Task: estimate the DFT (LDA) result for AlInO₃ in R3c (-1.5% uniaxial strain parallel to [112̄0]).
Answer: volume 10 Å³/atom

Task: estimate the DFT-PBE result for O₆ReW in P4/mmm (at 3 gigapascals).
Answer: volume 14 Å³/atom